{"formula": "SiO2 on Si(001) under 1.5% biaxial compression", "case": "Si atom (bonded to 3 O at 1.63 Å; 0.0 Å from the defect's centre; 3.3 Å into the amorphous SiO2 from the interface) at a Si dangling bond (backed by three O) (charge 0; spin moment 1 μB; 3.3 Å into the amorphous SiO2 from the interface) in a stack", "xc": "HSE06", "remark": "one small model of the interface", "intrinsic-atomic-orbital (IAO) charge of Si (ground state) [e]": 1.40}
{"formula": "SiO2 on 4H-SiC(11-20)", "case": "Si atom (bonded to 2 O at 1.64 to 1.77 Å and 2 C at 1.86 to 1.88 Å; 3.2 Å from the defect's centre; 0.7 Å into the 4H-SiC from the interface) at a Si vacancy (charge +2; 0.7 Å into the 4H-SiC from the interface) in a stack", "xc": "HSE06", "remark": "one small model of the interface; includes a wider rearrangement of the stack; atoms move off their sites", "intrinsic-atomic-orbital (IAO) charge of Si (ground state) [e]": 1.41}